Simulation summary

Compound; Space group; Case; Functional; Computed min. direct gap [eV]; measured
HfSnO4 (001) surface; P2_1/c, #14; film 8.0 angstroms in thickness; PBE0@PBE; 4.864; -
CdI2-type MgBr2; -; freestanding sheet, 2-layer; GGA-PBE; 4.696; bulk MgBr2 (P-3m1): band gap 8.2 eV